First-principles data

[r2SCAN meta-GGA] Ag2BeGeSe4 [I-4, #82]: density ρ = 5.53 g/cm^3, E_compound − E_competing phases = 7 meV atom⁻¹, energy of cohesion = 3.35 eV/atom
[HSE06 hybrid DFT] TbCuTeS [P2_1/c, #14]: density ρ = 7.30 g/cm^3, E_compound − E_competing phases = 29 meV atom⁻¹
[r2SCAN meta-GGA] KLi6Ti8B24 [P6/mmm]: density ρ = 3.06 g/cm^3, E_compound − E_competing phases = 44 meV atom⁻¹, energy of cohesion = 5.77 eV/atom, density of states at the Fermi energy = 0.13 per eV per atom
[r2SCAN+U] Cr7ThTiSn8As7O48 [C2]: density ρ = 6.22 g/cm^3
[r2SCAN+U] Ag2MoO5 [P-1]: density ρ = 5.70 g/cm^3, E_compound − E_competing phases = 43 meV atom⁻¹, density of states at the Fermi energy = 0.10 per eV per atom
[r2SCAN+rVV10] Ba2PtGeBN [Imm2, #44]: density ρ = 6.61 g/cm^3, E_compound − E_competing phases = 88 meV atom⁻¹, energy of cohesion = 5.24 eV/atom, density of states at the Fermi energy = 0.35 per eV per atom
[vdW-DF3-opt2] Tl2Pb2O3 [R-3m]: density ρ = 10.20 g/cm^3, E_compound − E_competing phases = 87 meV atom⁻¹
[r2SCAN meta-GGA] Ca3Fe2Te2O12 [I4_1/acd, #142]: density ρ = 4.49 g/cm^3, E_compound − E_competing phases = 54 meV atom⁻¹, energy of cohesion = 4.87 eV/atom
[r2SCAN meta-GGA] Ag2WTe4 [I-42m, #121]: density ρ = 6.55 g/cm^3, energy of cohesion = 3.28 eV/atom
[r2SCAN meta-GGA] Er4WN4 [P4/nmm, #129]: density ρ = 11.78 g/cm^3, E_compound − E_competing phases = 56 meV atom⁻¹, density of states at the Fermi energy = 0.13 per eV per atom
[r2SCAN meta-GGA] KAg(CN)2 [P-31c]: density ρ = 2.42 g/cm^3, E_compound − E_competing phases = 202 meV atom⁻¹, energy of cohesion = 4.80 eV/atom [measured: density 2.364 g/cm³ (trigonal (F5_10))]
[r2SCAN+rVV10] ZnBe3Te4 [Pmn2_1, #31]: density ρ = 5.27 g/cm^3, E_compound − E_competing phases = 12 meV atom⁻¹, energy of cohesion = 3.39 eV/atom
[r2SCAN meta-GGA] α-gallium oxyhydroxide: density ρ = 5.20 g/cm^3, E_compound − E_competing phases = -13 meV atom⁻¹, energy of cohesion = 4.44 eV/atom [measured: density 5.23 g/cm³ (orthorhombic, 298 K)]
[r2SCAN+rVV10] La5RhTe4 [P6_3/mmc, #194]: density ρ = 6.73 g/cm^3, E_compound − E_competing phases = 99 meV atom⁻¹, energy of cohesion = 5.23 eV/atom, density of states at the Fermi energy = 0.56 per eV per atom
[r2SCAN meta-GGA] LaLuSb [I4/mmm, #139]: density ρ = 7.95 g/cm^3, energy of cohesion = 4.58 eV/atom, density of states at the Fermi energy = 0.871 per eV per atom
[r2SCAN meta-GGA] C15b YMgNi4: density ρ = 6.90 g/cm^3, E_compound − E_competing phases = -41 meV atom⁻¹, energy of cohesion = 4.41 eV/atom, density of states at the Fermi energy = 0.60 per eV per atom
[r2SCAN meta-GGA] Ti6Mo9CuZnGe4C12 [P3, #143]: density ρ = 7.27 g/cm^3, E_compound − E_competing phases = 41 meV atom⁻¹, energy of cohesion = 6.24 eV/atom, density of states at the Fermi energy = 0.24 per eV per atom
[r2SCAN meta-GGA] Re2B3 [P-3m1, #164]: density ρ = 13.96 g/cm^3, E_compound − E_competing phases = 2 meV atom⁻¹, energy of cohesion = 7.15 eV/atom, density of states at the Fermi energy = 0.26 per eV per atom
[r2SCAN+rVV10] Ta2PtSe7 [C2/m, #12]: density ρ = 8.23 g/cm^3, E_compound − E_competing phases = 4 meV atom⁻¹, energy of cohesion = 4.89 eV/atom, density of states at the Fermi energy = 0.10 per eV per atom
[r2SCAN meta-GGA] Cs2NaGdHF5 [P3m1, #156]: density ρ = 4.75 g/cm^3, E_compound − E_competing phases = 18 meV atom⁻¹, energy of cohesion = 4.34 eV/atom
[r2SCAN meta-GGA] Hf4O7(CO3) [P-1, #2]: density ρ = 8.55 g/cm^3, energy of cohesion = 7.35 eV/atom
[r2SCAN+rVV10] K4BaY6S12 [C2/m, #12]: density ρ = 3.28 g/cm^3, E_compound − E_competing phases = 34 meV atom⁻¹, energy of cohesion = 5.26 eV/atom
[r2SCAN+D4] Bi6Te2S [P-3m1, #164]: density ρ = 8.44 g/cm^3, E_compound − E_competing phases = 7 meV atom⁻¹, density of states at the Fermi energy = 0.04 per eV per atom
[r2SCAN meta-GGA] K15NaZn8Ge8O31(O2) [P1, #1]: density ρ = 3.81 g/cm^3, E_compound − E_competing phases = 18 meV atom⁻¹, energy of cohesion = 4.15 eV/atom
[r2SCAN meta-GGA] zinc tantalate [Pbcn, #60]: density ρ = 8.53 g/cm^3, E_compound − E_competing phases = -17 meV atom⁻¹, energy of cohesion = 6.62 eV/atom
[r2SCAN+rVV10] Mg4N2S [R-3m]: density ρ = 2.45 g/cm^3, E_compound − E_competing phases = 179 meV atom⁻¹, energy of cohesion = 3.84 eV/atom
[r2SCAN+rVV10] ZnPdF6 [R-3, #148]: density ρ = 5.08 g/cm^3, E_compound − E_competing phases = -78 meV atom⁻¹, energy of cohesion = 3.33 eV/atom [measured: density 4.9 g/cm³ (LiSbF6 type, X-ray)]
[r2SCAN meta-GGA] Sc5Zr11HgB30Bi [P3m1]: density ρ = 6.13 g/cm^3, E_compound − E_competing phases = 30 meV atom⁻¹, energy of cohesion = 6.62 eV/atom, density of states at the Fermi energy = 0.19 per eV per atom
[r2SCAN meta-GGA] ordered W1.5Mo1.5C2 [P6_3cm, #185], spin-restricted: density ρ = 12.56 g/cm^3, energy of cohesion = 7.06 eV/atom, density of states at the Fermi energy = 0.547 per eV per atom
[r2SCAN meta-GGA] Sc3NbN4 [P6_3/mmc, #194]: density ρ = 5.34 g/cm^3, E_compound − E_competing phases = -2 meV atom⁻¹, energy of cohesion = 6.74 eV/atom, density of states at the Fermi energy = 0.05 per eV per atom
[r2SCAN meta-GGA] Y9ON6F5 [Cm, #8]: density ρ = 5.58 g/cm^3, E_compound − E_competing phases = 49 meV atom⁻¹, energy of cohesion = 6.30 eV/atom, density of states at the Fermi energy = 0.14 per eV per atom
[r2SCAN meta-GGA] Ba3Ge4Se [I4/mcm, #140]: density ρ = 5.16 g/cm^3, E_compound − E_competing phases = -19 meV atom⁻¹, energy of cohesion = 4.11 eV/atom